First-principles data

Crystal  System  Theory  Remark  Result
short-circuited capacitor of tetragonal P4mm BaTiO<sub>3</sub>(001) with Rh-terminated RhAl(001) electrodes  thickness 17 cation planes, terminated by BaO, RhAl in the CsCl structure strained to match the ferroelectric, abrupt junctions, single-domain state  self-consistent HSE06 on r²SCAN+rVV10 geometries  the same calculation in HSE06 missed its lab check; the electrode is strained by up to 5.7%; a hybrid is unreliable in the metal  electron barrier (interface that the polarization points away from) 0.97 eV; electron barrier (interface that the polarization points toward) 0.91 eV; hole barrier (interface that the polarization points away from) 2.36 eV; hole barrier (interface that the polarization points toward) 2.42 eV
reaction Ru(PF3)5(g) + 15/2 CH3OH(g) → Ru(s) + 15/2 CO(g) + 5 PH3(g) + 15 HF(g)  -  optB88-vdW//rev-vdW-DF2  this method missed its lab check, putting depositions too far uphill  reaction free energy with each gas at 1 bar (400 °C) -0.06 eV